DFT results

Li<sub>4</sub>SrAs<sub>2</sub> (R-3m) / r²SCAN / calculated VBM–CBM gap: 1.27 eV
KClF (I4/mmm) / DFT-LDA / calculated VBM–CBM gap: 2.75 eV
ordered Sn<sub>0.5</sub>Ge<sub>0.5</sub>As (Cm) / r²SCAN+D3(BJ) / calculated VBM–CBM gap: 0.46 eV
Hf<sub>4</sub>VRu (P4/mmm) / HSE (remark: not the ground state) / calculated VBM–CBM gap: 0.00 eV
CdSiN<sub>2</sub> (I-42d), at 4 gigapascals / M06-HF / calculated VBM–CBM gap: 9.61 eV
TiIrAg<sub>2</sub> (P4/mmm) / SCAN / calculated VBM–CBM gap: 0.00 eV
AlBN<sub>2</sub> (R3m), (0001) biaxial strain, ε<sub>∥</sub> = +3%, ε<sub>⊥</sub> = 0 / vdW-DF / calculated VBM–CBM gap: 3.55 eV
VSi<sub>2</sub> (Cmcm) / r²SCAN / calculated VBM–CBM gap: 0.00 eV [expt.: VSi2 (P6222): band gap 0 eV (a metal, no gap)]
Ba<sub>2</sub>Cu<sub>3</sub>S<sub>5</sub> (Cmmm), (001) plane strained biaxially by +3% / HISS (remark: doubtful: it relaxed to a cell whose proportions differ from the given one's by over 8%) / calculated VBM–CBM gap: 0.00 eV
YGaAl<sub>3</sub>N<sub>5</sub> (Imm2), (100) plane strained biaxially by +0.5% / HSE / calculated VBM–CBM gap: 3.19 eV
La<sub>2</sub>Ru<sub>2</sub>SiGe (Imma) / r²SCAN / calculated VBM–CBM gap: 0.00 eV
Ca4Si2Se7S (Pm), +1.6% biaxial strain in the (100) plane, other dimensions held / r²SCAN+D4 / calculated VBM–CBM gap: 2.86 eV